DFT results

Crystal; Theory; Remark; Surface reaction energy ΔE, each adsorbate in its own cell [eV]
reaction step from Zn(C2H5)* and MoO2F2* to Zn(C2H5)F* and MoO2F* on the Mo(110) facet; optB88-vdW//rev-vdW-DF2; this method puts whole depositions too far uphill; 0.21